r2SCAN meta-GGA gives TlPdTeO6 (space group P-31c) a density of states at the Fermi level of 0.39 per eV per atom.
r2SCAN meta-GGA predicts that Ti3RuTe6 (space group R-3) has a density of states at the Fermi level with spin-orbit coupling of 0.37 per eV per atom.
r2SCAN meta-GGA predicts that YRhSn (space group P-62m) has a density of states at the Fermi level with spin-orbit coupling of 0.58 per eV per atom.
r2SCAN meta-GGA predicts that ScMgPt2 (space group Fm-3m) has a mean Bader effective charge QB of Sc of 1.70 e, a mean Bader effective charge QB of Mg of 1.62 e and a mean Bader effective charge QB of Pt of -1.66 e.
r2SCAN meta-GGA predicts that CuSeF (space group Pmn2_1) has an optical absorption per unit volume of a small spherical particle in water between 400 and 700 nm of 20 μm²/μm³ and an optical absorption per unit volume of a small spherical particle in water between 700 and 1350 nm of 6.7 μm²/μm³.
r²SCAN+rVV10 predicts that Sr4As3 (space group I-43d) has an unscreened Drude plasma frequency ħω_p of 1.67 eV, a lowest plasmon frequency of 11.44 eV, a solar absorptance at zero transmittance of 72 %, a visible light transmittance of a 10 nm film of 86 % and an average interband contribution to Im(ε) in the 800–2500 nm range of 7.1.
r2SCAN meta-GGA predicts that Fe6Ni5Rh (space group Cmmm) has a stiffness matrix element C44 of 110 GPa, a stiffness matrix element C55 of 113 GPa and a stiffness matrix element C66 of 113 GPa.
r²SCAN+rVV10 gives Cs4HBr2Cl (space group P2/m) an n-type DOS effective mass of 1.1 m0, an effective density of states in the conduction band at 300 K of 2.9e+19 cm⁻³, an energy distance from the lowest conduction band to the next of 0.00 eV, an effective mass (holes) of 11 m0, an effective hole mass for density of states calculations of 8.8 m0 and an effective density of states for holes at T = 300 K of 6.6e+20 cm⁻³.
r²SCAN+rVV10 gives C12H14CoN4O5Se2 (space group P-1) a formation energy of -0.23 eV/atom.
r2SCAN meta-GGA predicts that gordonite (MgAl2(PO4)2(OH)2·8H2O) has an effective mass of electrons of 0.51 m0.
r²SCAN+U gives K2CoO2 (space group P2_1/c) a Vzz(Co) of 3.75 ×10²¹ V/m², a ηQ(Co) of 0.24, a magnitude of CQ(Co) of 38.1 MHz and a highest Co NQR frequency of 8.12 MHz.
r2SCAN meta-GGA predicts that BaReO4Cl (space group Pmn2_1) has an E(VB) − E(VB−1) of 0.10 eV.